Formula	System	Method	Remark	Thermochemical threshold energy at 0 K [eV]
Re⁺ production in the gas phase through e⁻ + ReS → Re⁺ + S + 2e⁻	-	ωB97M-V//ωB97X-D3(BJ)	not checked against measurements; a ground state's spin is unsure	11.43
the gas-phase dissociative ionization e⁻ + IrH(CO)2 → Ir(CO)2 + H⁺ + 2 e⁻	-	r2SCAN-D4//ωB97X-D3(BJ)	not checked against measurements; includes a large, rough spin-orbit shift	16.51
gas-phase dissociative electron attachment e⁻ + 2-C4F8 → CF3CFCFCF2 + F⁻	parent molecule: (E)-octafluoro-2-butene	PBE0-D3(BJ)//ωB97X-D3(BJ)	not checked against measurements	1.40
gas-phase dissociative ionization e⁻ + Te(NMe2)(OH) → Te(OH)⁺ + NMe2 + 2 e⁻	-	CCSD(T)//ωB97X-D3(BJ)	not checked against measurements	10.62
the gas-phase dissociative electron attachment e⁻ + HfCl3(NC4H8) → HfCl2(NC4H8) + Cl⁻	ligand: pyrrolidino	B2GP-PLYP-D3(BJ)//ωB97X-D3(BJ)	not checked against measurements	1.85
the gas-phase dissociative electron attachment e⁻ + Ge(O)H → GeO⁻ + H	-	CCSD(T)//ωB97X-D3(BJ)	not checked against measurements	0.38
gas-phase ion-pair formation e⁻ + PMe2(iPr) → PMe2⁻ + iPr⁺ + e⁻	-	PBE0-D3(BJ)//ωB97X-D3(BJ)	not checked against measurements	9.64
gas-phase dissociative ionization e⁻ + GaMe(OAc) → Ga(OAc) + CH3⁺ + 2 e⁻	-	CCSD(T)//ωB97X-D3(BJ)	not checked against measurements	10.86
the gas-phase dissociative electron attachment e⁻ + FeF(CO)4 → Fe(CO)4⁻ + F	-	r2SCAN-D4//ωB97X-D3(BJ)	not checked against measurements	1.18
gas-phase ion-pair formation e⁻ + BMe2(PH3) → BMe(PH3)⁺ (rearranged) + CH3⁻ + e⁻	-	r2SCAN-D4//ωB97X-D3(BJ)	not checked against measurements; a structure keeps a stray imaginary mode	9.72
the gas-phase ion-pair formation e⁻ + Si(CF3)F → Si(CF3)⁺ (rearranged) + F⁻ + e⁻	-	B2GP-PLYP-D3(BJ)//ωB97X-D3(BJ)	not checked against measurements	9.39
gas-phase ion-pair formation e⁻ + Rh(CO)(CNMe) → Rh(CO)⁺ + CNMe⁻ (as loosely held pieces) + e⁻	CNMe: methyl isocyanide	B2GP-PLYP-D3(BJ)//ωB97X-D3(BJ)	not checked against measurements	10.07
electron-induced dipolar dissociation of gaseous NiHCl into Cl⁻ and NiH⁺	-	r2SCAN-D4//ωB97X-D3(BJ)	not checked against measurements	8.67
gas-phase dissociative electron attachment e⁻ + EtOH → C2H5⁻ + OH	parent molecule: ethanol	r2SCAN-D4//ωB97X-D3(BJ)	not checked against measurements	4.11
gas-phase dissociative electron attachment e⁻ + GeF4(NHMe2) → GeF3(NHMe2)⁻ (as loosely held pieces) + F	-	B2GP-PLYP-D3(BJ)//ωB97X-D3(BJ)	not checked against measurements	2.15
gas-phase ion-pair formation e⁻ + Mo(NtBu)2Br → Mo(NtBu)2⁺ + Br⁻ + e⁻	-	ωB97M-V//ωB97X-D3(BJ)	not checked against measurements	7.10